Computed values

According to G0W0@ωB97X-D3(BJ)//ωB97X-D3(BJ), gaseous YPhCl2 (name: dichloro(phenyl)yttrium) (remark: not checked against measurements) has an ionisation energy of occupied level 1, counted from the highest, degenerate levels grouped of 9.5 eV, an ionisation energy of occupied level 2, counted from the highest, degenerate levels grouped of 9.5 eV, an ionisation energy of occupied level 3, counted from the highest, degenerate levels grouped of 9.8 eV, an ionisation energy of occupied level 4, counted from the highest, degenerate levels grouped of 11.3 eV, an ionisation energy of occupied level 5, counted from the highest, degenerate levels grouped of 11.5 eV and an ionisation energy of occupied level 6, counted from the highest, degenerate levels grouped of 11.9 eV.